| Formula | Method | Remark | Result |
|---|---|---|---|
| isolated aluminum adatom on the (111) surface of platinum subjected to 1.5% tensile biaxial strain | DFT-PBEsol | not checked against measurements | hopping barrier along the easiest diffusion direction 0.257 eV |
| isolated silver adatom on the (111) surface of aluminum subjected to 1.5% tensile biaxial strain | RPBE | not checked against measurements | hopping barrier along the easiest diffusion direction 0.073 eV; exchange diffusion barrier with a surface atom 0.586 eV |
| isolated Sn adatom on Cu(111) | DFT-PBEsol | the same calculation in r2SCAN+rVV10 missed its lab check on barriers | hopping barrier along the easiest diffusion direction 0.047 eV |
| isolated V adatom on Ta(110) | RPBE | the same calculation in r2SCAN+rVV10 missed its lab check on barriers | hopping barrier along the easiest diffusion direction 0.328 eV |